{"formula": "gaseous CrS2⁻", "case": "quartet, anion of: chromium disulfide", "xc": "ωB97X-D3(BJ)", "zero-point vibrational energy (ZPVE) [eV]": 0.064}
{"formula": "gaseous B(NH2)3⁺", "case": "doublet, cation of: triaminoborane", "xc": "ωB97X-D3(BJ)", "zero-point vibrational energy (ZPVE) [eV]": 2.253}
{"formula": "gaseous Ga(iPr)2⁻", "case": "singlet, anion of: diisopropylgallium", "xc": "ωB97X-D3(BJ)", "zero-point vibrational energy (ZPVE) [eV]": 4.985}
{"formula": "gaseous SiH2(nPr)⁻", "case": "singlet, anion of: dihydrido(propyl)silicon", "xc": "ωB97X-D3(BJ)", "zero-point vibrational energy (ZPVE) [eV]": 2.927}
{"formula": "gaseous Nb(OH)2", "case": "name: dihydroxoniobium", "xc": "ωB97X-D3(BJ)", "zero-point vibrational energy (ZPVE) [eV]": 0.700, "harmonic wavenumber of the lowest-frequency vibration [cm⁻¹]": 43, "maximum harmonic vibrational wavenumber [cm⁻¹]": 4009}
{"formula": "gaseous ZrF2Cl⁻", "case": "singlet, anion of: chlorodifluorozirconium", "xc": "ωB97X-D3(BJ)", "zero-point vibrational energy (ZPVE) [eV]": 0.115}
{"formula": "gaseous TaCl4(StBu)⁻", "case": "doublet, anion of: (tert-butanethiolato)tetrachlorotantalum", "xc": "ωB97X-D3(BJ)", "zero-point vibrational energy (ZPVE) [eV]": 3.515}
{"formula": "gaseous Al2Cl6⁺", "case": "doublet, cation of: aluminium trichloride dimer", "xc": "ωB97X-D3(BJ)", "zero-point vibrational energy (ZPVE) [eV]": 0.300, "harmonic wavenumber of the lowest-frequency vibration [cm⁻¹]": 15, "maximum harmonic vibrational wavenumber [cm⁻¹]": 696}
{"formula": "gaseous AuCl2⁺", "case": "triplet, cation of: gold dichloride", "xc": "ωB97X-D3(BJ)", "remark": "a ground state's spin is unsure", "zero-point vibrational energy (ZPVE) [eV]": 0.052}
{"formula": "gaseous InMe2Ph⁻", "case": "doublet, anion of: dimethyl(phenyl)indium", "xc": "ωB97X-D3(BJ)", "zero-point vibrational energy (ZPVE) [eV]": 4.326}
{"formula": "gaseous CuHF⁻", "case": "singlet, anion of: fluorohydridocopper", "xc": "ωB97X-D3(BJ)", "zero-point vibrational energy (ZPVE) [eV]": 0.198}
{"formula": "gaseous MoHCl", "case": "name: chlorohydridomolybdenum", "xc": "ωB97X-D3(BJ)", "zero-point vibrational energy (ZPVE) [eV]": 0.167}
{"formula": "gaseous TiCl2(NEt2)", "case": "name: dichloro(diethylamido)titanium", "xc": "ωB97X-D3(BJ)", "zero-point vibrational energy (ZPVE) [eV]": 3.877}
{"formula": "gaseous RuO⁻", "case": "quartet, anion of: ruthenium monoxide", "xc": "ωB97X-D3(BJ)", "zero-point vibrational energy (ZPVE) [eV]": 0.056, "harmonic vibrational frequency [cm⁻¹]": 907}
{"formula": "gaseous RhI4⁺", "case": "triplet, rearranged, cation of: rhodium tetraiodide", "xc": "ωB97X-D3(BJ)", "remark": "a ground state's spin is unsure", "zero-point vibrational energy (ZPVE) [eV]": 0.074, "harmonic wavenumber of the lowest-frequency vibration [cm⁻¹]": 31, "maximum harmonic vibrational wavenumber [cm⁻¹]": 272}
{"formula": "gaseous SnFI3", "case": "name: fluorotriiodotin", "xc": "ωB97X-D3(BJ)", "zero-point vibrational energy (ZPVE) [eV]": 0.111, "harmonic wavenumber of the lowest-frequency vibration [cm⁻¹]": 51, "maximum harmonic vibrational wavenumber [cm⁻¹]": 633}
{"formula": "gaseous CH3CCl3", "case": "name: 1,1,1-trichloroethane", "xc": "ωB97X-D3(BJ)", "zero-point vibrational energy (ZPVE) [eV]": 1.310, "harmonic wavenumber of the lowest-frequency vibration [cm⁻¹]": 246, "maximum harmonic vibrational wavenumber [cm⁻¹]": 3181}
{"formula": "gaseous P(SiH3)3", "case": "name: tris(silyl)phosphine", "xc": "ωB97X-D3(BJ)", "zero-point vibrational energy (ZPVE) [eV]": 2.151}
{"formula": "gaseous AsH2Cl⁻", "case": "doublet, anion of: chloroarsine", "xc": "ωB97X-D3(BJ)", "zero-point vibrational energy (ZPVE) [eV]": 0.389}
{"formula": "gaseous RhOI⁻", "case": "quartet, anion of: iodooxorhodium", "xc": "ωB97X-D3(BJ)", "zero-point vibrational energy (ZPVE) [eV]": 0.075}
{"formula": "gaseous EtSH", "case": "name: ethanethiol", "xc": "ωB97X-D3(BJ)", "zero-point vibrational energy (ZPVE) [eV]": 2.058}
{"formula": "gaseous NbF5(OH2)⁺", "case": "doublet, rearranged, cation of: aquapentafluoroniobium", "xc": "ωB97X-D3(BJ)", "zero-point vibrational energy (ZPVE) [eV]": 0.855}
{"formula": "gaseous RhCp(NH3)⁺", "case": "doublet, cation of: ammine(cyclopentadienyl)rhodium", "xc": "ωB97X-D3(BJ)", "zero-point vibrational energy (ZPVE) [eV]": 3.365}
{"formula": "gaseous Ta(OH)3", "case": "name: trihydroxotantalum", "xc": "ωB97X-D3(BJ)", "zero-point vibrational energy (ZPVE) [eV]": 1.012, "harmonic wavenumber of the lowest-frequency vibration [cm⁻¹]": 134, "maximum harmonic vibrational wavenumber [cm⁻¹]": 4024}
{"formula": "gaseous FNO2⁻", "case": "doublet, much stretched, anion of: nitryl fluoride", "xc": "ωB97X-D3(BJ)", "zero-point vibrational energy (ZPVE) [eV]": 0.291}
{"formula": "gaseous Zn(allyl)2", "case": "name: bis(allyl)zinc", "xc": "ωB97X-D3(BJ)", "zero-point vibrational energy (ZPVE) [eV]": 3.802}
{"formula": "gaseous GeCl4(NH3)", "case": "name: amminetetrachlorogermanium", "xc": "ωB97X-D3(BJ)", "zero-point vibrational energy (ZPVE) [eV]": 1.238}
{"formula": "gaseous As(SiH3)⁻", "case": "doublet, anion of: (silyl)arsenic", "xc": "ωB97X-D3(BJ)", "zero-point vibrational energy (ZPVE) [eV]": 0.643, "harmonic wavenumber of the lowest-frequency vibration [cm⁻¹]": 385, "maximum harmonic vibrational wavenumber [cm⁻¹]": 2108}
{"formula": "gaseous OsI3⁺", "case": "triplet, cation of: osmium triiodide", "xc": "ωB97X-D3(BJ)", "zero-point vibrational energy (ZPVE) [eV]": 0.060}
{"formula": "gaseous SnOI2", "case": "name: diiodooxotin", "xc": "ωB97X-D3(BJ)", "zero-point vibrational energy (ZPVE) [eV]": 0.102}
{"formula": "gaseous Ta(NtBu)(NEt2)3⁺", "case": "doublet, cation of: (tert-butylimido)tris(diethylamido)tantalum (TBTDET)", "xc": "ωB97X-D3(BJ)", "zero-point vibrational energy (ZPVE) [eV]": 14.911}
{"formula": "gaseous Si(NMe2)2", "case": "name: bis(dimethylamido)silicon", "xc": "ωB97X-D3(BJ)", "zero-point vibrational energy (ZPVE) [eV]": 4.550}